| compound | space group | case | functional | energy of substitution [eV] |
|---|---|---|---|---|
| Ge2Si | Imma | Bi substituting for Ge (next to 4 Ge), 1 in 20 | MACE-MPA-0 (machine-learned potential) | 1.07 |
| SiO₂ | P1 | Si-site B (BSi) (site 3 of 4), 1 in 8 | DFT-PBE | 3.98 |